DFT results

initially bare MgO(100), after adsorbing 2.8 HBr per nm², 1.41 nm² cell by r2SCAN+rVV10 (remark: a rebuilt layer, which a real surface needn't reach; from a provisional projection) -> average ICOHP of the Br-Mg bonds for added Br coordinated to 2 Mg -1.24 eV, mean Br-Mg bond order (ICOBI) for added Br bonded to 2 Mg 0.18